Simulation summary

Within DFT-PBE, cubic hafnium(IV) oxide (remark: doubtful: it includes the strain energy of another functional's geometry) is found to have a relative energy E$_{rel}$ (reference: Pca21 structure) of 64.53 meV atom⁻¹.

Within DFT (LDA), ZrSe2 (P42/nmc) is found to have a relative energy E$_{rel}$ (reference: Pca21 structure) of 147.5 meV atom⁻¹.

zirconium(IV) oxide (P4$_{2}$/nmc, tetragonal) was studied in DFT-PBE, where its relative energy E$_{rel}$ (reference: Pca21 structure) equals 12.67 meV atom⁻¹.